Simulation summary

an Al$_3$Sc (111)/TiC (110) stack was studied in r2SCAN+rVV10, where its equilibrium interfacial distance d$_0$ equals 1.66 Å.
Re(0001) on Si2N2O(110) (sinoite structure) was studied in r2SCAN+rVV10, where its equilibrium interfacial distance d$_0$ equals 1.95 Å.
Within r2SCAN+rVV10, a Mo (110)/Sr-ended SrZrO$_3$ (101) stack is found to have an equilibrium interfacial distance d$_0$ of 2.42 Å.
an Au (111)/YPO$_4$ (100) stack was studied in r2SCAN+rVV10, where its equilibrium interfacial distance d$_0$ equals 2.28 Å.